Calculated properties

PBE+D3(BJ) gives Hg2AsI [No. 160] a formation energy from the elements of -0.1 eV/atom. r²SCAN+rVV10 gives GeBiSb3S7 [No. 156] a formation energy from the elements of -0.3 eV/atom. DFT (PBE) gives CrB3P [No. 14] a formation energy from the elements of 0.0 eV/atom. r2SCAN meta-GGA predicts that Hf5NbC2N4 [No. 164] (remark: doubtful: it includes the strain energy of another functional's geometry) has a formation energy from the elements of -1.6 eV/atom. DFT (PBE) predicts that Er6Co2Ga [No. 71] has a formation energy from the elements of -0.3 eV/atom. MACE-MPA-0 (machine-learned potential) predicts that BiSbTe3 [No. 71] has a formation energy from the elements of -0.1 eV/atom. r2SCAN meta-GGA gives Ba2HgGeO5 [No. 25] a formation energy from the elements of -1.9 eV/atom. AM05 gives TaWCr2P4 [No. 38] a formation energy from the elements of -0.6 eV/atom. DFT (PBE) predicts that Ta2SnS6 [C2/m] (remark: doubtful: it includes the strain energy of another functional's geometry) has a formation energy from the elements of -0.8 eV/atom. DFT (PBEsol) predicts that ordered Ta0.25Nb0.75P [No. 25] has a formation energy from the elements of -1.1 eV/atom. DFT (PBE) predicts that Sr2HfRuO6 [No. 123] has a formation energy from the elements of -2.6 eV/atom. rSCAN predicts that ordered Ge1.5Sn1.5N4 [No. 174] (remark: doubtful: it includes the strain energy of another functional's geometry) has a formation energy from the elements of 0.1 eV/atom. SevenNet-0 (machine-learned potential) predicts that thiospinel CuNi2S4 has a formation energy from the elements of -0.3 eV/atom. DFT (PBE) gives VNiSi [No. 216] a formation energy from the elements of -0.3 eV/atom. MACE-MPA-0 (machine-learned potential) gives Ru2Ni5Ge2Si2 [No. 156] a formation energy from the elements of -0.3 eV/atom. SevenNet-0 (machine-learned potential) gives Ga6AsN5 [No. 157] a formation energy from the elements of -0.2 eV/atom.